Computed values

hexagonal AlYO₃ (space group P6₃/mmc, hexagonal) by GGA-PBE (remark: doubtful: it includes the strain energy of another functional's geometry) → energy of formation -3.25 eV/atom; vs expt.: AlYO3 (perovskite, Pnma): formation enthalpy -3.7589 eV/atom (298 K)
Nb₂BiAsS₄ (space group P-3m1, trigonal) by WC (remark: doubtful: it includes the strain energy of another functional's geometry) → energy of formation -0.90 eV/atom
InScO₃ (space group I4/mcm, tetragonal) by GGA-PBEsol → energy of formation -2.04 eV/atom
Sn2ZrS5Se (space group P3m1) by rev-vdW-DF2 → energy of formation -0.88 eV/atom
CuZn3Sn2 (space group Pmm2) by GGA-PBEsol → energy of formation 0.10 eV/atom
GaAlIn₄Lu₄N₁₀ (space group Pm, monoclinic) by r²SCAN (remark: doubtful: it includes the strain energy of another functional's geometry) → energy of formation -0.87 eV/atom
PtSnS₄ (space group P-3m1, trigonal) by GGA-PBE (remark: doubtful: it includes the strain energy of another functional's geometry) → energy of formation -0.34 eV/atom
AuK₂Cl₃ (space group P-3m1, trigonal) by PBE+D3 → energy of formation -1.33 eV/atom
Na₂S₃ (space group Cmc2₁, orthorhombic) by GGA-PBEsol → energy of formation -0.70 eV/atom; vs expt.: Na2S3 (phase not stated): formation enthalpy -103.4 kcal/mol, or -0.8968 eV/atom (298 K)
CdPbTe₂ (space group P3m1, trigonal) by SevenNet-l3i5 (machine-learned potential) → energy of formation -0.35 eV/atom
Nb2O5 (space group Cmmm) by GGA-PBEsol → energy of formation -2.75 eV/atom; vs expt.: Nb2O5 (phase not stated): formation enthalpy -462.96 kcal/mol (298 K)
Ta₂O₅ (space group I4/mmm, tetragonal) by GGA-PBEsol (remark: doubtful: it includes the strain energy of another functional's geometry) → energy of formation -2.74 eV/atom; vs expt.: Ta2O5 (β, orthorhombic): formation enthalpy -2045.3 kJ/mol
Al₂InN₂As (space group P3m1, trigonal) by TPSS → energy of formation -0.33 eV/atom
Sr2OsGeO6 (space group Fm-3m) by r²SCAN → energy of formation -2.15 eV/atom
VKSe₂ (space group R3m, rhombohedral) by PET-OMat-S (machine-learned potential) → energy of formation -0.87 eV/atom
SnGe₃Si₁₂ (space group Cm, monoclinic) by PET-MAD-S 1.6 (machine-learned potential) → energy of formation 0.04 eV/atom